Computed values

single In adatom at a close-packed step on vicinal Mo(110) by RPBE -> energy at the step's foot relative to the terrace -0.588 eV
single adatom of Cu at a step of type A (square microfacet) on Mg(0001) by r²SCAN+rVV10 (remark: the adatom is metastable, as it's lower once it enters or rearranges the surface) -> energy at the step's foot relative to the terrace -0.847 eV
single Zr atom adsorbed at the B step edge (triangular microfacet) of Pt(111) by RPBE (remark: the adatom is metastable, as it's lower once it enters or rearranges the surface) -> energy at the step's foot relative to the terrace -0.951 eV
single adatom of Ni at a step of type A (square microfacet) on Ti(0001) by RPBE -> energy at the step's foot relative to the terrace -0.533 eV
a single Hf adatom at an A step (with a square microfacet) of Re(0001) by RPBE -> energy at the step's foot relative to the terrace -1.051 eV
a single Sb adatom at a B step (with a triangular microfacet) of Ir(111) by PBEsol -> energy at the step's foot relative to the terrace -0.697 eV
a single Fe adatom at a close-packed step of Rh(100) by PBEsol -> energy at the step's foot relative to the terrace -0.372 eV
single Fe adatom at a close-packed step on vicinal Cu(100) by r²SCAN+rVV10 -> energy at the step's foot relative to the terrace -0.517 eV